- O-site co-substituted BaTiO3 perovskite (1 N + 1 F, 8-f.u. cell), lowest-energy configuration found, zero stress, space group Cm, pseudocubic axes with a ≤ b ≤ c: LDA (remark: not checked against measurements; the cell is polar, so this may be a frozen ferroelectric's response; includes local shifts around the defects) polarization estimated from nominal ionic charges 14.3 μC cm⁻²
- perovskite SrTiO3 with 4 Ca for Sr in 8 formula units, one quasi-random cell, (001) film at -1% biaxial strain, space group Pm, pseudocubic axes a ≤ b: LDA (remark: not checked against measurements; the perovskite cell's tilts and polarity may come from its cation order; for one orientation of the dopants; the cell is polar, so this may be a frozen ferroelectric's response; omits the quantum motion that keeps real SrTiO3 non-polar; includes local shifts around the defects) polarization estimated from nominal ionic charges 15.0 μC cm⁻²
- anatase TiO2 with 1 Bi for Ti and 1 Ta for Ti in 8 formula units, lowest arrangement found, stress-free, space group P1, the ideal anatase cell's axes a ≤ b: r2SCAN+rVV10 (remark: not checked against measurements; the cell is polar, so this may be a frozen ferroelectric's response; includes local shifts around the defects) polarization estimated from nominal ionic charges 5.9 μC cm⁻²
- perovskite polymorph of PbTiO3, space group P4mm, zero stress, pseudocubic axes with a ≤ b ≤ c: LDA (remark: not checked against measurements; functionals give different forms of the perovskite cell; the cell is polar, so this may be a frozen ferroelectric's response) polarization estimated from nominal ionic charges 51.2 μC cm⁻²